{"compound": "NiSb2 on AlGaN2(0001)", "method": "r2SCAN with HSE06 band edges", "remark": "this method failed its lab check", "n-type barrier height [eV]": 1.88, "p-type barrier height [eV]": 2.31}